| compound | system | functional | remark | result |
|---|---|---|---|---|
| bare NiAl(110) | surface Ni atom (bonded to 6 Al and 4 Ni, and to C of the adsorbate; 0.1 Å above the adsorbate-free surface's top heavy atom) beside intact adsorbed Co(CO)3(NO), coverage 1.08 per nm² | PBEsol ΔSCF on r2SCAN+rVV10 geometries | its lab check passed, but had no case like this | core-level Ni 2p3/2 binding energy (from the Fermi level, calibrated to one measured line) 853.16 eV; core-level Ni 2p3/2 binding-energy shift (relative to the substrate's own line) 0.29 eV |
| pristine (010) facet of Pnma NiSi (smallest lattice constant b) | surface Ni atom (bonded to 4 Si, and to O of the adsorbate; 0.1 Å above the adsorbate-free surface's top heavy atom) beside intact adsorbed RuO4, surface coverage 0.89 nm⁻² | r2SCAN ΔSCF on r2SCAN+rVV10 geometries | its lab check passed, but had no case like this; the thin slab distorts; the surface is metastable, as it has a lower form; partly dissociated, with a bond stretched by over 18%; its calibration, in a metal, may not carry over; at best metastable, as a reacted form is lower | core-level Ni 2p3/2 binding energy (from the Fermi level, calibrated to one measured line) 853.40 eV |